Ba2Cd4Si3GeO14 (Pm) was studied in DFT-r2SCAN, where its mean distance from the Cd site to its 4 nearest neighbours equals 2.180 Å.
Within DFT-HSE06, PbSnCdSe3 (P21/m) is found to have a mean distance from the Cd site to its 4 nearest neighbours of 2.685 Å.